{"formula": "InAlPSb", "sg": "Cm, #8", "case": "neutral vacant Al site (site 3 of 4), 32-atom supercell, elemental reference states", "xc": "LDA", "remark": "doubtful: it includes the strain energy of another functional's geometry", "formation enthalpy [eV]": 2.75}